DFT results

Formula, Space group, Case, Functional, Remark, Result
monoclinic zirconia, -, "Co incorporated on the Zr sublattice (CoZr), charge -1, spin 2, about C1 symmetry, nucleus: O with 1 Co at 2.01 Å and 2 Zr at 2.03 to 2.04 Å, 2.01 Å from the atom with the most spin", HSE06, -, principal ¹⁷O hyperfine value (smallest in size) -7.71 MHz; principal ¹⁷O hyperfine value (middle in size) -9.64 MHz; principal ¹⁷O hyperfine value (largest in size) -26.4 MHz; core-polarization part of the isotropic ¹⁷O hyperfine coupling 5.02 MHz
interstitial hydrogen near the SiO2/Si(110) heterointerface, -, "depth 0.3 Å into Si measured from interface 1, 1 Si neighbours bonded at charge +1, 1 Si at charge -1, Fermi energy at the Si VBM, H2-molecule reference", r²SCAN, one site in one model; its rebonding leaves an atom further out short of a bond; not checked against measurements, formation energy (charge 0) 1.40 eV
4H-SiC(0001) with single-bilayer steps and hydrogen passivation everywhere but the reaction site, -, "reaction H(g) + CH3* → CH4(g) (abstraction by a radical) at a surface C atom at a step's edge, with an H-terminated C neighbour, 2.62 nm² supercell", transition-state theory on rev-vdW-DF2//r2SCAN+rVV10, r2SCAN+rVV10 missed its lab check on barriers, "log10 of the rate of crossing the barrier in s⁻¹ (from the gas at 1 Torr, per free site, 1100 °C) 2.5; log10 of the rate of crossing the barrier in s⁻¹ (from the gas at 1 Torr, per free site, 1350 °C) 2.9; log10 of the rate of crossing the barrier in s⁻¹ (from the gas at 1 Torr, per free site, 1600 °C) 3.3"
clean β-Ga2O3(010) slab, -, "surface Ga atom (bonded to 3 O, and to N of the adsorbate; 0.1 Å above the adsorbate-free surface's top heavy atom) beside reacted SiH(NMe2)3 (split into C4H12N2Si (on Ga and O), H (on Ga) and C2H6N (on Ga)), 0.73 nm⁻² coverage", r2SCAN ΔSCF on r2SCAN+rVV10 geometries, "its lab check passed, but had no case like this; the surface is metastable, as it has a lower form; its calibration, in a metal, may not carry over; other products may be lower", "core-level Ga 2p3/2 binding energy (from the vacuum level of the adsorbate-free surface, calibrated to one measured line) 1122.74 eV"
non-crystalline In-Zn oxide of metal composition In:Zn = 1:5, -, "O atom (bonded to 3 Zn; to 4 Zn without the defect; 2.51 Å from the defect) at interstitial H (charge +1; as a hydroxyl; nearest metals Zn at 2.4 Å, Zn at 2.4 Å, Zn at 2.6 Å, Zn at 2.6 Å and In at 2.7 Å)", HSE06 on r2SCAN geometries, such values missed their lab check; a learned potential made the glass, quadrupole coupling C_Q of ¹⁷O 3.39 MHz
dicobalt hexacarbonyl tert-butylacetylene adsorbed on bare rutile SnO2(110), -, "coverage 0.78 × 10¹⁴ cm⁻², molecular state", r2SCAN+rVV10, -, shortest bond from adsorbate O to surface Sn 2.34 Å; largest change in Co-C bond length on adsorption -0.047 Å; largest change in C-O bond length on adsorption 0.019 Å
NbC (niobium carbide), Fm-3m, "diffusion of interstitial B, B in 2-fold C coordination at the rate-determining saddle point for three-dimensional diffusion", r²SCAN, -, vibrational energy ħω of B in the fixed host (lower of two modes across the path) 116 meV; vibrational energy ħω of B in the fixed host (higher of two modes across the path) 136 meV
intralayer interstitial H_i in unsupported monolayer GaS, -, -, HSE06, not checked against measurements, formation energy when neutral (from H2 gas) 1.69 eV
interstitial H near the interface of amorphous Al2O3 on SnO(001), -, "0.0 Å from interface 1 on the SnO side, binds 1 O when charged +1 and 1 Sn when charged -1", HSE06+D3(BJ), "one site in one model; one charge is only metastable; includes a wider rearrangement of the stack; the H stays a proton, with its electrons on the stack's own atoms; its depth differs with its charge; this method missed its lab check", transition level above valence band of SnO (+1/0) 2.28 eV; transition level below conduction band of SnO (+1/0) -2.04 eV; transition level above valence band of amorphous Al2O3 (+1/0) 5.27 eV; transition level below conduction band of amorphous Al2O3 (+1/0) 0.17 eV
ferroelectric o-phase (Pca21) HfO2 (001) layer between two grounded Au (111) contacts, -, "8-cation-layer monodomain film, abrupt interfaces, face-centered cubic gold strained to match, cubic fluorite as the polarization reference", PBEsol on r2SCAN+rVV10 geometries, the same calculation in HSE06 missed its lab check; an electrode reconstructed, hole barrier (interface that the polarization points toward) 1.46 eV
non-crystalline Ga-Zn oxide of metal composition Ga:Zn = 1:1, -, "Zn atom (bonded to 4 O; 3.20 Å from the defect) at interstitial H (charge +1; as a hydroxyl; nearest metals Ga at 2.4 Å, Zn at 2.6 Å, Zn at 2.6 Å, Ga at 2.6 Å and Zn at 2.7 Å)", r²SCAN, "not checked against measurements; a learned potential made the glass; without the cell's charged background, about 0.2 eV higher per unit of positive charge; with the core hole its sign may differ", initial-state Zn 1s binding-energy shift (relative to its element's mean in the defect-free film) -0.11 eV; initial-state Zn 1s binding-energy shift (relative to the same atom without the defect) 0.17 eV
2nd intermediate in Ge-Si cleavage with OH⁻(aq) as the etching species and the GeH2F-SiH3 cluster standing in for SiGe, -, "3 further explicit waters, etchant at 1 mol/L, associative path; at this point: with the bond broken and a new group on the center", ωB97M-V/SMD//B3LYP-D4, -, intrinsic atomic orbital charge on the central Ge 1.23 e; intrinsic atomic orbital charge on the leaving Si -0.27 e; Ge-O Wiberg bond order (new bond) 0.81